{"formula": "interstitial C near the interfaces of SiO2 on 4H-SiC(0001) and (000-1)", "case": "depth 6.8 Å in 4H-SiC, interface 1, (0001) Si-face 4H-SiC against SiO2, 1 C + 2 Si coordinated (charge +2), 1 C + 3 Si coordinated (charge -2)", "xc": "DFT-r2SCAN", "remark": "one site in one model; shallow levels aren't counted; a lower state of another sort isn't counted", "stable charge with the Fermi level at the VBM of 4H-SiC [e]": 2, "stable charge with the Fermi level at the CBM of 4H-SiC [e]": -2}
{"formula": "Al substituting for Mo in free-standing monolayer 2H-MoTe2", "xc": "DFT-HSE06", "remark": "such sites, shapes and spins missed their lab check", "distance from the Al atom to its nearest neighbour, Te (charge +1) [Å]": 2.67, "Bader charge of the Al atom (charge +1) [e]": 1.94, "distance from the Al atom to its nearest neighbour, Te (charge 0) [Å]": 2.76, "Bader charge of the Al atom (charge 0) [e]": 1.98, "distance from the Al atom to its nearest neighbour, Te (charge -1) [Å]": 2.75, "Bader charge of the Al atom (charge -1) [e]": 1.99}
{"formula": "H-doped coincidence interface between Ru(0001) and Ti(0001)", "case": "area per solute 1.01 nm², surface cell ratio 16:13, relative rotation 13.9°, residual Ti strain 2.2% / 2.2%", "xc": "DFT-r2SCAN", "remark": "this method missed its lab check; an idealized interface, with no sites tried inside the Ti; the conductor would break within itself first", "Rice-Wang change in the work of separation per solute atom (negative if embrittling) (solute on the Ti fracture surface) [eV]": -0.38, "change in the work of separation per area (solute on the Ti fracture surface) [J/m²]": -0.06}
{"formula": "reaction Mo((CH3)3CN)2(N(CH3)2)2* → Mo((CH3)3CN)2(N(CH3)2)* + N(CH3)2* on Mo(110) precovered with 4.6 O per nm²", "case": "1.75 nm² surface supercell", "xc": "rev-vdW-DF2", "Mo-N distance in the transition state (breaking bond) [Å]": 2.83, "magnitude of the transition state's imaginary frequency (rigid slab) [cm-1]": 205, "net Bader charge on the adsorbate in the transition state [e]": -1.48, "zero-point correction to the forward barrier [eV]": -0.05}
{"formula": "Si substituting for Co at the coincidence interface of Si-terminated CoSi2(111) with Ti(0001)", "case": "substituting on the most open Co site, one antisite atom per 0.86 nm², matched at 7:12 surface cells, rotated by 10.9°, Ti strained by -2.2% and -2.2%", "xc": "DFT-r2SCAN", "remark": "not checked against measurements; an idealized interface, with no sites tried inside the Ti; the partner has distorted; the host has moments that may be an artifact; the interface was relaxed in a higher electronic state", "segregation energy from a substitutional site in bulk CoSi2 (negative if bound) [eV]": -0.16}
{"formula": "glassy Ga2O3", "case": "Ga atom (neighbours O at 1.83, 1.84 and 1.91 Å; H at 1.58 Å; nearest metal Ga at 3.04 Å; 1.58 Å from the defect) at an O vacancy holding one H (charge 0; as H on metal; the missing O was bonded to 3 Ga; nearest metals Ga at 2.2 Å, Ga at 2.4 Å, Ga at 2.6 Å, Ga at 3.1 Å and Ga at 3.3 Å)", "xc": "DFT-r2SCAN", "remark": "a learned potential made the glass; this form is never the stable one in HSE06", "net s spin on the atom (in its PAW sphere) [electrons]": 0.001, "net p spin on the atom (in its PAW sphere) [electrons]": 0.008, "net d spin on the atom (in its PAW sphere) [electrons]": 0.000}
{"formula": "amorphous Al2O3 film surface with an areal OH density of 7.2/nm²", "case": "WCl5 adsorbed on a full inhibitor layer of (dimethylamino)trimethylsilane (bound by SiMe3(NMe2) + H* → SiC3H9* + C2H7N; 2.7 per nm²), surface cell area 1.11 nm², p = 10 Pa", "xc": "transition-state theory on optB88-vdW//r2SCAN+rVV10", "remark": "not checked against measurements; one patch of a glass that a learned potential made; the slab has a lower form; with estimated vibrations", "log10 of the equilibrium fractional coverage by the intact molecule, ignoring reactions (400 °C)": -7.1}
{"formula": "Si0.5Ge0.5(100), with OH on each dimer's Si and H on its Ge, on alternate sides of the row", "case": "etch step (*Ge)(*GeH)(*Si)Si(OH) + HF(g) → (*Ge)(*Si)SiF(OH) + *GeH2 (HF breaking the Si-Ge dimer bond), at the Si that starts bonded to O at 1.66, Si at 2.36, Ge at 2.40 and Ge at 2.46 Å, whose 2.46 Å bond breaks, 1.22 nm² cell", "xc": "r2SCAN+rVV10", "remark": "one random arrangement of the alloy", "length of the new Si-F bond in the product [Å]": 1.61, "length of the new Ge-H bond in the product [Å]": 1.53}
{"formula": "HI* → H* + I* on Al-terminated Al3Ta(110)", "xc": "r2SCAN+rVV10//rev-vdW-DF2", "remark": "the same calculation in rev-vdW-DF2 missed its lab check; no saddle, as the path falls straight to the products; the top lies below the separated reactants or products", "energy of the proposed path's top above the adsorbed reactant [eV]": -0.02, "energy of the proposed path's top relative to the gas-phase reactant [eV]": -0.33}
{"formula": "first intermediate in the aqueous cleavage of the Si-O bond of Si(OSiH3)2(OH)-OSiH3 (a cluster model of SiO2) by water (helped by ethylenediamine)", "case": "3 further explicit waters, etchant at 1 mol/L, associative path; at this point: adduct", "xc": "ωB97M-V/SMD//B3LYP-D4", "Si-O Wiberg bond order (bond to the leaving group)": 0.55, "intrinsic atomic orbital charge on the central Si [e]": 1.85, "intrinsic atomic orbital charge on the leaving O [e]": -1.02}
{"formula": "α-cristobalite SiO2(101) surface with 4.9 single silanol groups per nm²", "case": "band of the Si-O stretch of O bonded to Hf and Si (mixed with the Hf-O stretch of O bonded to Hf and Si; one mode per cell) at the reacting site before the step Hf-O-H* + SiH3(NiPr2) → Hf-O-SiH3* + HNiPr2 (earlier: HfCl4 binds at O-H and loses Cl as HCl, then H2O replaces the grafted group's Cl with OH, releasing HCl (three times)), 1.6 nm² supercell", "xc": "DFT-PBEsol", "remark": "not checked against measurements; rough, from few k-points", "infrared intensity (per cell, summed over both in-plane directions) [km/mol]": 34}
{"formula": "initially bare Pt(111), after adsorbing 7.5 I per nm²", "case": "0.80 nm² cell", "xc": "r2SCAN+rVV10", "remark": "a rebuilt layer, which a real surface needn't reach; from a provisional projection; r2SCAN+rVV10's magnetism here may be an artefact", "mean I-Pt ICOHP (added I bonded to 2 Pt) [eV]": -2.23, "mean I-Pt bond order ICOBI (added I bonded to 2 Pt)": 0.40}
{"formula": "reaction W((CH3)3CN)2(N(CH3)2)* → W((CH3)3CN)(N(CH3)2)* + (CH3)3CN* on Si-terminated tetragonal WSi2(112)", "xc": "optB88-vdW//rev-vdW-DF2", "remark": "this method puts whole depositions too far uphill", "reaction energy (each species adsorbed separately) [eV]": -0.59}
{"formula": "AlH(CH3)2Cl* + NiCl* -> Al(CH3)2Cl* + NiHCl* on Al/Ni-terminated NiAl (110)", "xc": "optB88-vdW//rev-vdW-DF2", "remark": "this method puts whole depositions too far uphill", "reaction energy (each species adsorbed separately) [eV]": -0.68}
{"formula": "pristine tungsten (110) substrate", "case": "N atom (in C4H12N2Sn; bonded to 2 C and Sn, and to W of the surface) of reacted Sn(NMe2)4 (split into C4H12N2Sn (on W) and 2 × C2H6N (on W)), surface coverage 0.88 nm⁻²", "xc": "r2SCAN+rVV10", "remark": "other products may be lower", "bond length N-C [Å]": 1.46, "bond length N-Sn [Å]": 2.18, "bond length N-W (to the surface) [Å]": 2.32, "height above the adsorbate-free surface's top heavy atom [Å]": 2.4}
{"formula": "the gas-phase dissociative ionization e⁻ + AlMe(NMe2) → AlMe + NMe2⁺ + 2 e⁻", "xc": "ωB97M-V//ωB97X-D3(BJ)", "remark": "not checked against measurements; a ground state's spin is unsure; the ion is taken intact, though it has a lower isomer", "thermochemical threshold energy at 0 K [eV]": 11.03}
{"formula": "elementary step Mo(NH)* → MoN* + H* on β-Mo2N(001) (Mo/N termination)", "xc": "RPBE//rev-vdW-DF2", "remark": "this method puts whole depositions too far uphill; the program warned about an electronic state", "reaction energy (each species adsorbed separately) [eV]": -0.07}
{"formula": "gas-phase reaction InCl2(dmp) → InCl2 + dmp", "case": "dmp: 3-dimethylaminopropyl", "xc": "a collision-limit estimate on CCSD(T)//PBE0-D3(BJ)", "remark": "not checked against measurements", "log10 of an upper bound on the high-pressure rate constant in s⁻¹ (200 °C)": -18.2, "log10 of an upper bound on the high-pressure rate constant in s⁻¹ (300 °C)": -11.3, "log10 of an upper bound on the high-pressure rate constant in s⁻¹ (400 °C)": -6.5}
{"formula": "amorphous indium zinc oxide with an atomic In:Zn ratio of 1:1", "case": "12 non-hydroxyl O atoms (those within 4 Å of the defect) at interstitial H (charge -1; as a hydroxyl; nearest metals Zn at 2.7 Å, In at 2.7 Å, In at 2.8 Å, Zn at 2.8 Å and In at 3.0 Å)", "xc": "DFT-r2SCAN", "remark": "not checked against measurements; a learned potential made the glass; it may ionize in a larger cell; metals trap two of the electrons, and in HSE06 such forms are almost never as stable as charge +1; includes a lasting rearrangement of the glass; without the cell's charged background, about 0.2 eV higher per unit of positive charge", "mean initial-state O 1s binding-energy shift (relative to the same atoms without the defect) [eV]": 0.12}
{"formula": "amorphous In-Ga-Zn oxide (In:Ga:Zn = 2:2:1)", "case": "O atom (bonded to 1 In and 2 Ga at 1.82 to 2.14 Å), defect-free, quenched sample 5", "xc": "DFT-r2SCAN", "remark": "such values missed their lab check; a learned potential made the glass; the sign means little, as η is near 1", "quadrupole coupling C_Q of ¹⁷O [MHz]": -4.70, "field-gradient asymmetry η": 0.97}
{"formula": "Zr:HfO2 (monoclinic P21/c, 75% cation substitution, adjacent cation planes ⊥ polar-phase a axis filled in sequence)", "case": "fully relaxed Zr24Hf8O64 supercell", "xc": "DFT (LDA)", "mean static permittivity (at fixed strain)": 19.0, "lowest principal static permittivity (at fixed strain)": 15.5, "middle principal static permittivity (at fixed strain)": 19.7, "highest principal static permittivity (at fixed strain)": 21.8}
{"formula": "non-crystalline In–Ga–Zn oxide with [In]:[Ga]:[Zn] = 1:1:4", "case": "O atom (neighbours Zn at 1.93 Å (which has 2 O), Zn at 2.05 Å (4 O), In at 2.14 Å (5 O), In at 2.15 Å (5 O); 3.14 Å from the defect) at an O vacancy (charge 0; the missing O was bonded to 1 In and 3 Zn; nearest metals Zn at 1.5 Å, Zn at 1.7 Å, Zn at 1.8 Å, In at 2.3 Å and Zn at 3.3 Å), 1 eV smearing, energy calibration from the experimental ZnO peak position", "xc": "r2SCAN with a full core hole", "remark": "such values missed their lab check; a learned potential made the glass", "onset of the O K-edge absorption (where the cross-section reaches 0.25 Mb) [eV]": 531.57, "centroid of the O K-edge absorption (over 528 to 548 eV) [eV]": 538.73, "peak energy of the O K-edge absorption (1st of 3 peaks) [eV]": 533.6, "peak energy of the O K-edge absorption (2nd of 3 peaks) [eV]": 538.5, "peak energy of the O K-edge absorption (3rd of 3 peaks) [eV]": 545.6}
{"formula": "a-HfO2 on a-InGa3Zn2O8", "case": "O atom (bonded to 3 Hf at 2.05 to 2.11 Å; 4.0 Å from the defect's centre; 3.9 Å into the amorphous HfO2 from the interface) at an O vacancy (charge +2; 5.8 Å into the amorphous HfO2 from the interface) in a stack", "xc": "PBEsol ΔSCF on HSE06 geometries", "remark": "atoms' shifts narrowly missed their lab check; one small model of the interface", "core-level O 1s binding-energy shift (relative to the same atom without the defect) [eV]": 0.46, "initial-state part of the O 1s shift (relative to the same atom without the defect) [eV]": 0.47, "final-state (screening) part of the O 1s shift (relative to the same atom without the defect) [eV]": -0.01}
{"formula": "single gas-phase pair of neutral Pd and Ba atoms", "case": "lowest-lying state found, unrestricted orbitals", "xc": "scalar-relativistic r2SCAN", "expectation value of S² (1.4 Å apart)": 0.00, "expectation value of S² (1.5 Å apart)": 0.00, "expectation value of S² (1.6 Å apart)": 0.00, "expectation value of S² (1.8 Å apart)": 0.00, "expectation value of S² (2 Å apart)": 0.00, "expectation value of S² (2.2 Å apart)": 0.00}
{"formula": "gas-phase reaction Sn(triaz)2 → Sn(triaz) + triaz", "case": "triaz: 1,3-diisopropyltriazenido", "xc": "r2SCAN-D4//PBE0-D3(BJ)", "remark": "not checked against measurements", "bond dissociation enthalpy at 298 K [kJ/mol]": 262.0}
{"formula": "the gas-phase dissociation InCl(PH3) → InCl + PH3", "xc": "PBE0-D3(BJ)//ωB97X-D3(BJ)", "remark": "not checked against measurements", "bond dissociation energy at 0 K [eV]": 0.22}
{"formula": "AlH(N(CH3)3) on Co(0001)", "xc": "rev-vdW-DF2", "remark": "this method missed its lab check", "formation energy (against Al(s), CH4(g), NH3(g) and H2(g)) [eV]": 0.54}
{"formula": "amorphous InGaZnO4 quenched at 3 K/ps", "case": "O atom (bonded to 2 In, 1 Ga and 1 Zn; 3.86 Å from the defect) at interstitial H (charge -1; as a hydroxyl; nearest metals Zn at 2.2 Å, In at 2.6 Å, Ga at 2.6 Å, In at 2.7 Å and In at 2.8 Å)", "xc": "DFT-r2SCAN", "remark": "not checked against measurements; a learned potential made the glass; metals trap two of the electrons, and in HSE06 such forms are almost never as stable as charge +1; includes a lasting rearrangement of the glass; without the cell's charged background, about 0.2 eV higher per unit of positive charge; with the core hole its sign may differ", "initial-state O 1s binding-energy shift (relative to its element's mean in the defect-free film) [eV]": 0.22, "initial-state O 1s binding-energy shift (relative to the same atom without the defect) [eV]": 0.04}
{"formula": "single gas-phase pair of neutral Ni and Rh atoms", "case": "head-on approach along the lowest potential curve found, at the stated c.m. energy", "xc": "scalar-relativistic Hartree-Fock", "remark": "not checked against measurements", "distance of closest approach (at 3 eV) [Å]": 1.921, "distance of closest approach (at 10 eV) [Å]": 1.607, "distance of closest approach (at 30 eV) [Å]": 1.323, "distance of closest approach (at 100 eV) [Å]": 1.042, "distance of closest approach (at 300 eV) [Å]": 0.814, "distance of closest approach (at 1000 eV) [Å]": 0.605}
{"formula": "single gas-phase pair of neutral Tc and Tl atoms", "case": "lowest state found, referenced to the free atoms", "xc": "scalar-relativistic PBE0", "remark": "not checked against measurements; lacks spin-orbit coupling, which matters here", "interaction energy (1.8 Å apart) [eV]": 9.613, "interaction energy (2 Å apart) [eV]": 2.851, "interaction energy (2.2 Å apart) [eV]": 0.006, "interaction energy (2.4 Å apart) [eV]": -1.015}
{"formula": "gas-phase reaction SiH3Me + H2O → SiH3(OH) + CH4", "xc": "PBE0-D3(BJ)", "remark": "not checked against measurements; the barrier from the reactants' complex may be much higher", "activation enthalpy at 298 K (one step, from separated reactants) [kJ/mol]": 177.9, "activation entropy at 298 K and 1 bar (one step, from separated reactants) [J/(mol K)]": -135}
{"formula": "surface step SiHOC(CH3)(CHC(CH3)(O))* → SiOC(CH3)(CHC(CH3)(O))* + H* on the Cu(111) surface", "xc": "RPBE//rev-vdW-DF2", "activation barrier from the adsorbed reactant [eV]": 0.57}